Computed values

Compound  Symmetry  Case  Functional  Result
rhombohedral ScBO3  R-3c  temperature: 300  Boltzmann equation in PET-MAD, on a structure that the potential relaxed and DFT didn't  share of the lattice thermal conductivity that is tunnelling between modes at 300 K by the Boltzmann equation in a learned potential 2.66 %; share of the heat-carrying phonons' scattering that is by four-phonon collisions at 300 K by the Boltzmann equation in a learned potential 6.1 %; free path beyond which half of the heat is carried at 300 K by the Boltzmann equation in a learned potential 30.0 nm; lattice thermal conductivity along a at 300 K by the Boltzmann equation in a learned potential 16.08 W/(m K); lattice thermal conductivity along b at 300 K by the Boltzmann equation in a learned potential 16.08 W/(m K); lattice thermal conductivity along c at 300 K by the Boltzmann equation in a learned potential 17.00 W/(m K)
trigonal Cu2ZnTiTe4  P31  temperature: 300  derived from AMSET without the carriers' screening of phonons (r2SCAN's bands fitted to HSE06's, with spin-orbit coupling), and from the phonons' Boltzmann equation (r2SCAN)  peak figure of merit with holes at 900 K for the lattice scaled from 300 K 0.7
TiAl5  Cmmm  -  r²SCAN  magnetic moment 0.00 μB/atom
Y2O2Te  I4/mmm  temperature: 300  Boltzmann equation in PET-MAD, on a structure that the potential relaxed and DFT didn't  share of the lattice thermal conductivity that is tunnelling between modes at 300 K by the Boltzmann equation in a learned potential 1.17 %; share of the heat-carrying phonons' scattering that is by four-phonon collisions at 300 K by the Boltzmann equation in a learned potential 10.0 %; free path beyond which half of the heat is carried at 300 K by the Boltzmann equation in a learned potential 20.6 nm; lattice thermal conductivity along a at 300 K by the Boltzmann equation in a learned potential 13.84 W/(m K); lattice thermal conductivity along b at 300 K by the Boltzmann equation in a learned potential 13.84 W/(m K); lattice thermal conductivity along c at 300 K by the Boltzmann equation in a learned potential 5.06 W/(m K)
tetragonal Nb5MoGa2  P-4m2  -  r²SCAN  volume 16.8 Å³/atom
SnNb2O5F  Pmm2  -  r²SCAN  root-mean-square Fermi velocity 4.24 10⁵ m/s
cubic CaCo2  Fd-3m  -  r²SCAN  formation energy 0.18 eV/atom
orthorhombic Cu2Se3  Fdd2  -  r2SCAN+rVV10, from the optical spectrum  plasma energy of the free electrons 2.80 eV
rhombohedral AgCu3O2  R-3m  -  r2SCAN+U  volume 14.1 Å³/atom
orthorhombic NbCuSi  Pnma  (210)-oriented surface  r²SCAN  work function 4.66 eV
rhombohedral InNbO3  R3m  -  DD-r2SCANH with spin-orbit coupling  calculated band gap 1.45 eV
orthorhombic TiSn7O16  Immm  -  G0W0 with spin-orbit coupling  calculated band gap 3.74 eV